Calculated properties

Within kinetic Monte Carlo on the mean of r2SCAN and BEEF-vdW, the oxygen left on a one-atom-thick platinum overlayer on the (111) face of iridium by an exposure of 10 L to O<sub>2</sub> at 450 K is found to have an oxygen coverage of 0.00 ML.

Within r2SCAN (CP2K, on a learned potential's structure, transmission mesh ang: 130), a (11-24) grain boundary in Ru with O in hole 3 is found to have a specific resistance of 0.791 fΩ m².

Sb in a void on the film side of the a-Zr<sub>0.50</sub>Si<sub>0.50</sub>/Si interface (sample 2, site 2, coordinated by 4 Zr and 5 Si) was studied in a tunnelling model on HSE06 + SOC, where its log10 of the contact resistivity in Ω cm² equals -8.90.

O2 on Rh(111), with oxygen at 3/8 ML, away from the pair was studied in r2SCAN (our DFT code, free layers: 2, k points: 12, layers: 4), where its O2 dissociation barrier equals 0.00 eV, its O2 dissociative adsorption energy equals -2.54 eV and its work function before O2 arrives equals 6.04 eV.